Calculated properties

## cadmium telluride (F-43m, no. 216), sodium interstitial at the Te-core 30-degree Shockley partial, Burgers vector 1/6⟨112⟩, line along ⟨110⟩, glide plane (111), lowest core structure found, one defect per 18.5 Å of line
r²SCAN results
nearest-neighbor distance of Na in bulk, q = +1: 3.07 Å
Lowdin charge of Na, bulk defect in charge state +1: 0.57 e

## hydroxylated monoclinic ZrO2(-111), with 2.3 terminal OH, 2.3 bridging OH and 2.3 H2O per nm², reaction O-H* + SiH3(NiPr2) → O-SiH3* + HNiPr2 (first ligand exchange), 1.33 nm² cell
rev-vdW-DF2//r2SCAN+rVV10 results
remark: r2SCAN+rVV10 missed its lab check on barriers; other bonds change too; the path ends above the lowest product, and the step's own rise may be far lower
effective energy barrier including the desorption step (largest climb from any state to any later state): 0.90 eV

## alpha-quartz silicon dioxide (P3221, no. 154), interstitial B (B_{i}), net spin 0 μB at charge +3 and 1 μB at charge +2
r²SCAN results
remark: one charge is never the lowest (negative U); an unsure charge correction; from an extrapolated curve; such values missed their lab check
reorganization energy in charge state +2, from the optimized geometry of charge state +3: 3.06 eV

## wurtzite aluminum nitride, Ga-Li pair (Ga_{Al}–Li_{Al}), charge -1, spin 1/2, about Cs symmetry, nucleus: N with 3 Al at 1.82 to 1.84 Å and 1 Li at 1.95 Å, 3.36 Å from the atom with the most spin
HSE results
spin-up minus spin-down p occupation in the atom's PAW sphere: 0.016 electrons

## S diffusion along the Σ27 (115)[1-10] symmetric tilt grain boundary in fcc Cu
GGA-PBEsol results
remark: the same calculation in r2SCAN missed its lab check
energy difference between substitutional S and the most stable state of S there: 0.00 eV
energy of the S–vacancy pair on the Cu lattice sites above the S ground-state configuration there: 0.57 eV
energy difference between the S interstitial or interstitialcy and the most stable state of S there: 0.50 eV

## zinc blende gallium(III) arsenide (F-43m, no. 216), interstitial N (N_{i}), net spin 1 μB at charge 0 and 0 μB at charge -1
r²SCAN results
remark: this method missed its lab check
(-/0) defect level above the top of the valence band: 0.71 eV
(-/0) defect level below the bottom of the conduction band: 0.25 eV

## a-InGaO (In:Ga = 2:1), O atom (bonded to 2 In and 1 Ga; 3.99 Å from the defect) at an O vacancy holding one H (charge +1; as H on metal; the missing O was bonded to 4 In; nearest metals In at 2.2 Å, In at 2.2 Å, In at 2.5 Å, In at 2.6 Å and Ga at 3.6 Å)
r²SCAN results
remark: not checked against measurements; a learned potential made the glass; without the cell's charged background, about 0.2 eV higher per unit of positive charge; with the core hole its sign may differ
O 1s XPS binding energy shift (initial-state approximation) referenced to the mean of all O sites in the defect-free film: -0.53 eV
initial-state oxygen 1s core-electron binding energy minus that of the same atom without the defect: 0.01 eV

## Ga-site Fe near the a-Al2O3/a-InGaZnO4 interface, 0.4 Å into the amorphous InGaZnO4 from interface 2, at a site bonded to 5 O
TASK results
remark: one site in one model; the glass itself may hold the carrier
+1/0 CTL referenced to the VBM of amorphous InGaZnO4: 0.49 eV

## fluorite calcium fluoride, O-vacancy pair (O_{F}–Vac_{F}), in its lowest form at each charge
r²SCAN results
remark: not checked against measurements
Ω_rel at q = 0: 1.1 Å³
lowest (most negative or least positive) strain derivative of the formation energy among defect orientations, (001) biaxial tension, q = 0: -22 meV/%
biaxial strain coefficient of the defect formation energy ((001) plane, tensile positive), highest value over all orientations, charge state 0: -2 meV/%
rate of change of the formation energy with uniaxial-stress tensile strain along [110], q = 0, lowest value over orientations: -6 meV/%
dE_f/dε for uniaxial stress ∥ [110] (ε > 0 in tension, q = 0, max. over orientations): -1 meV/%

## 0.25 ML O(fcc)/Ir(111)-(2×2), Br atom (in Br3Ti; bonded to Ti, and to Ir of the surface; one of 2 alike) of reacted TiBr4 (split into Br3Ti (on Ir and O) and Br (on Ir)), coverage 0.98 per nm²
RPBE ΔSCF on r2SCAN+rVV10 geometries results
remark: not checked against measurements; other products may be lower
ΔBE(Br 3d5/2) vs. Br bonded to Ti in TiBr4(g) (adsorbate-free surface work function Φ added): -2.20 eV

## Ru substituted at Al sites of the Al3Sc(111)/wurtzite AlN(000-1) coincidence interface, N-terminated on the AlN side, one solute atom per 1.16 nm², matched at 4:13 surface cells, rotated by 13.9°, AlN strained by 3.2% and 3.2%
r²SCAN results
remark: not checked against measurements; an idealized interface, with no sites tried inside the AlN; the conductor would break within itself first; the fracture surfaces are metastable
fracture-surface segregation energy of a substitutional solute relative to bulk Al3Sc, solute on the Al3Sc side (negative if bound): -0.21 eV

## oxygen vacancy in amorphous mixed In–Zn oxide, metal ratio In:Zn = 1:2, mean over sites
HSE results
remark: a learned potential made the glass; not checked against measurements; the RPA puts such levels lower in energy; leaves out sites that trap nothing, so probably too deep for the whole film; some of its traps are shallow in r2SCAN, and may ionise in a larger cell
(0/2+) defect level below the bottom of the conduction band: -0.31 eV

## nitrogen-vacancy–hydrogen complex near the interface of SiO2-capped polar GaN, 1.3 Å into the GaN from interface 1, the Ga face, (0001), of GaN against SiO2
HSE results
remark: one site in one model; the defect moves or rebonds away from this site; includes a wider rearrangement of the stack; an unsure charge correction; the passivant doesn't stay bonded at the defect; its depth differs with its charge; not checked against measurements
H binding energy Eb (free-atom reference, EF at the GaN VBM, positive = bound): 3.18 eV

## a-InGaO (In:Ga = 1:5), O atom (bonded to 1 In and 2 Ga; 3.11 Å from the defect) at an O vacancy holding one H (charge -1; as H on metal; the missing O was bonded to 1 In and 2 Ga; nearest metals Ga at 1.6 Å, Ga at 2.0 Å, In at 2.2 Å, Ga at 3.3 Å and Ga at 3.3 Å)
r²SCAN results
remark: not checked against measurements; a learned potential made the glass; metals trap two of the electrons, and in HSE06 such forms are almost never as stable as charge +1; without the cell's charged background, about 0.2 eV higher per unit of positive charge; with the core hole its sign may differ
O 1s XPS binding energy shift (initial-state approximation) referenced to the mean of all O sites in the defect-free film: 0.02 eV
initial-state oxygen 1s core-electron binding energy minus that of the same atom without the defect: -0.29 eV

## amorphous multicomponent oxide with In, Ga and Zn cations in a mole ratio of 5:1:3, O atom (bonded to 2 In and 2 Zn; 2.73 Å from the defect) at an O vacancy (charge +2; the missing O was bonded to 2 In and 2 Zn; nearest metals In at 2.3 Å, In at 2.5 Å, Zn at 2.5 Å, Zn at 2.7 Å and Zn at 2.8 Å)
r²SCAN results
remark: such values missed their lab check; a learned potential made the glass; includes a lasting rearrangement of the glass
oxygen-17 quadrupolar coupling C_Q: -3.51 MHz
electric-field-gradient (EFG) asymmetry η: 0.23

## Rh(acac)3* ⟶ Rh(acac)2* + acac* over Rh(211) at a precoverage of 5.6 NH nm⁻², 1.78 nm² cell, acac: acetylacetonate
harmonic transition-state theory on optB88-vdW//rev-vdW-DF2 results
remark: the same calculation in rev-vdW-DF2 missed its lab check on clean surfaces' barriers; any barrier to entering the layer is left out; DFT didn't follow the whole path; may be too fast, as any rise to the separated fragments isn't counted
log10(reaction probability per collision from the gas) at 300 °C, site blocking by the layer ignored: -4.2

## vanadium (Im-3m, no. 229), F diffusing interstitially
r²SCAN results
remark: not checked against measurements; run without spin, though r2SCAN would give the crystal moments
migration energy for three-dimensional diffusion excluding zero-point energy: 0.68 eV
migration energy for three-dimensional diffusion including zero-point energy: 0.67 eV

## amorphous In-Ga oxide (In:Ga = 1:1), O atom (bonded to 3 In and 1 Ga; 3.17 Å from the defect) at an O vacancy holding one H (charge +1; as H on metal; the missing O was bonded to 2 In and 2 Ga; nearest metals Ga at 1.6 Å, In at 2.2 Å, In at 2.3 Å, Ga at 2.6 Å and Ga at 3.6 Å)
r²SCAN results
remark: such values missed their lab check; a learned potential made the glass
oxygen-17 quadrupolar coupling C_Q: 1.88 MHz
electric-field-gradient (EFG) asymmetry η: 0.86

## amorphous In-Ga-Zn oxide (In:Ga:Zn = 1:4:1), Ga atom (bonded to 4 O; 3.59 Å from the defect) at an O vacancy holding two H (charge +2; as one H on metal and a hydroxyl; the missing O was bonded to 1 In, 1 Ga and 1 Zn; nearest metals Ga at 2.1 Å, Zn at 2.2 Å, In at 2.7 Å, Ga at 2.8 Å and Zn at 3.1 Å)
HSE06 on r2SCAN geometries results
remark: such values missed their lab check; a learned potential made the glass
C_Q (e²qQ/h) of ⁷¹Ga: 15.9 MHz

## Zn2SnO4 (P4122), with 12.5% of Zn replaced by Hf (3.1 × 10^21 cm^-3), periodic array of neutral dopants, site beside 6 O, at the undoped r2SCAN lattice, site symmetry 1, no spin-orbit coupling
LAK on r2SCAN geometries results
remark: not checked against measurements; another form is close in energy, and other methods may prefer it
valence-band shift ΔEv relative to the undoped crystal, aligned at the host cores: -0.075 eV
unfolded spectral weight of the valence band maximum: 64 %
Hf contribution to the valence band maximum: 0.4 %

## Si-terminated C49-TiSi2(021) with one Ti atom 4.2 Å below the surface replaced by Mg, axes a < c < b
r2SCAN+rVV10 on rescaled rev-vdW-DF2 geometries results
remark: the same calculation in rev-vdW-DF2 missed its lab check on pure metals; the real surface would probably be partly covered by its own adatoms
E_sub (Mg replacing Ti, solid Mg and Ti as references): 3.09 eV
E_seg (vs. equivalent site 4.5 Å deep, negative when this site is preferred): 0.07 eV

## bare WC(0001), ending in W, ordered monolayer of the amine C8H19N (R-NH2 → RNH2*, R = octyl), 4.55 molecules per nm², 1 per cell
rev-vdW-DF2 results
remark: this kind of calculation missed its lab check; such tilts were far too large
cant angle of the chains from the surface normal: 35 °

## gaseous GeMeF, name: fluoro(methyl)germanium
binary-encounter-Bethe (BEB) theory on Hartree-Fock orbitals with an ωB97M-V threshold results
remark: this method missed its lab check
peak electron-impact TICS: 7.06 Å²

## La2Si2O7 (amorphous), reaction Si-O + NH3 → Si-NH2 + H-O of one molecule with one Si-O bond, at one 1.64 Å bond picked for a low product, with the attacked Si bonded to 4 O, and the leaving O to 1 Si and 2 La at angles of 86° and 165° to the bond
r2SCAN+rVV10 results
remark: this method missed its lab check on reaction energies; a learned potential made the glass; other bonds change too; the search is unsure in glasses with a metal
reaction energy ΔE referenced to the isolated molecule and the bare glass, negative if favorable: -0.31 eV